Computed values

| crystal | symmetry | case | method | remark | volume [Å^3/atom] |
|---|---|---|---|---|---|
| IrKS2 | R3m | - | PBEsol+SOC | - | 19.8 |
| Ag2CdSnTe4 | I-42m | - | HSE06 hybrid DFT | - | 34.1 |
| C3GeSi3Sn5 | P31m | - | DFT (PBEsol) | - | 20.2 |
| Sr2Mg4Bi3Sb | Amm2 | - | HSE06 hybrid DFT | - | 30.6 |
| Ir2CuZn | P4mm | - | DFT-LDA | doubtful: it relaxed to a cell whose proportions differ from the given one's by over 8% | 12.8 |
| Mg2HgSn | Fm-3m | - | r2SCAN meta-GGA | - | 22.3 |
| Al2CaCu4 | I4/mmm | - | DFT-LDA | - | 14.2 |
| F6HfLiTl | P312 | - | HSE06 hybrid DFT | - | 17.7 |
| Ag3Te2 | P-3m1 | - | DFT (PBEsol) | - | 23.4 |
| Cu2GeS3 | Imm2 | +2.4% uniaxial strain along [001] | DFT-LDA | - | 17.6 |
| HgLi2MgSb2 | P-4m2 | - | SOGGA | - | 23.9 |
| Pd7Pb | I4/mmm | - | MS-B86bl | - | 15.7 |